{"compound": "rhombohedral LaCuO3", "method": "rev-vdW-DF2", "near-Fermi-level density of states (DOS, window half-width ≈ 0.4 eV) [states/eV per atom]": 0.246}
{"compound": "AuCu4Si", "space_group": "C2/m, No. 12", "method": "HSE06", "near-Fermi-level density of states (DOS, window half-width ≈ 0.4 eV) [states/eV per atom]": 0.280}
{"compound": "Sc2FeSi2", "space_group": "C2/m, No. 12", "system": "aluminum replacing silicon (3-fold site), substituted fraction x = 1/12", "method": "HSE06", "near-Fermi-level density of states (DOS, window half-width ≈ 0.4 eV) [states/eV per atom]": 0.342}
{"compound": "Mg14CuAl", "space_group": "P-6m2", "system": "neutral Al interstitial, 48-atom cell", "method": "PBEsol", "near-Fermi-level density of states (DOS, window half-width ≈ 0.4 eV) [states/eV per atom]": 0.386}